Computed values

Within r2SCAN+U, Cr8O21 in P-1 is found to have a shear modulus of 17 GPa and a Young's modulus of 43 GPa.
Within DFT (r2SCAN), SrTe3O8 in P42/m, no. 84 is found to have a shear modulus of 30 GPa and a Young's modulus of 81.5 GPa.
zincospiroffite (Zn2Te3O8) was studied in r2SCAN+rVV10, where its shear modulus equals 24 GPa and its Young's modulus equals 64 GPa.
Ba4AlSi3 in Pmm2, no. 25 was studied in DFT (r2SCAN), where its shear modulus equals 20 GPa and its Young's modulus equals 49 GPa.
Within DFT (PBEsol), La3Mg2Ga9 in Immm, no. 71 is found to have a shear modulus of 44 GPa and a Young's modulus of 109 GPa.
Ti2V2C3 in C2/c was studied in DFT (r2SCAN), where its shear modulus equals 146 GPa and its Young's modulus equals 356 GPa.
HoPdZn in P-62m, no. 189 was studied in DFT (r2SCAN), where its shear modulus equals 27 GPa and its Young's modulus equals 74 GPa.
Within r2SCAN+rVV10, Cu2SiTe2Se in Imm2, no. 44 is found to have a shear modulus of 28 GPa and a Young's modulus of 73 GPa.
In2SbAs in I-42d, no. 122 was studied in r2SCAN+rVV10, where its shear modulus equals 25 GPa and its Young's modulus equals 65 GPa.
Ag4Ga in I4/m, no. 87 was studied in DFT (r2SCAN), where its shear modulus equals 19 GPa and its Young's modulus equals 53 GPa.
Within r2SCAN+U+rVV10, Lu3CuO6 in P-1, no. 2 is found to have a shear modulus of 76 GPa and a Young's modulus of 199 GPa.
AgCrF4 in P21/c was studied in DFT (r2SCAN), where its shear modulus equals 27 GPa and its Young's modulus equals 71 GPa.